Simulation summary

formula & case & functional & remark & result \\
\hline
amorphous Si$_{4}$O$_{5}$N$_{2}$ network & reaction Si-O + HBr → Si-Br + H-O of one molecule with one Si-O bond, attack at the Si of one SiO3N1 unit, 1.61 Å bond taken as typical, leaving O shared by 2 Si with a bridging angle of 149° & PBE0-D3(BJ) on r2SCAN+rVV10 geometries & a learned potential made the glass & theoretical gap of the cell at Γ (before the molecule comes) 6.73 eV; theoretical gap of the cell at Γ (with the molecule beside it, before it reacts) 6.69 eV \\
amorphous SiO2 with one OH group to six Si (modelled as Si36O75H6) & reaction Si-O + H2S → Si-SH + H-O of one molecule with one Si-O bond, at one 1.61 Å bond picked for a low product, with the attacked Si bonded to 4 O, and the leaving O to 2 Si at an angle of 141° to the bond & PBE0-D3(BJ) on r2SCAN+rVV10 geometries & the glass is a bond-switching model & theoretical gap of the cell at Γ (before the molecule comes) 8.18 eV; theoretical gap of the cell at Γ (with the molecule beside it, before it reacts) 5.93 eV; theoretical gap of the cell at Γ (at the transition state) 7.20 eV; theoretical gap of the cell at Γ (in the product) 6.51 eV \\
amorphous TeO$_{2}$ network & reaction Te-O + HF → Te-F + H-O of one molecule with one Te-O bond, attack on the Te of an TeO4 unit at one 1.89 Å bond chosen for a low saddle point, leaving O shared by 2 Te with a bridging angle of 107° & PBE0-D3(BJ) on r2SCAN+rVV10 geometries & a learned potential made the glass; the highest of 3 saddles & theoretical gap of the cell at Γ (at the transition state) 4.50 eV \\
amorphous As2Se3 & reaction As-As + HF → As-F + H-As of one molecule with one As-As bond, at one 2.46 Å bond picked as typical, with the attacked As bonded to 2 Se and 1 As, and the leaving As to 2 Se and 1 As at angles of 88° and 105° to the bond & PBE0-D3(BJ) on r2SCAN+rVV10 geometries & a learned potential made the glass & theoretical gap of the cell at Γ (before the molecule comes) 2.53 eV; theoretical gap of the cell at Γ (with the molecule beside it, before it reacts) 2.52 eV; theoretical gap of the cell at Γ (in the product) 2.46 eV \\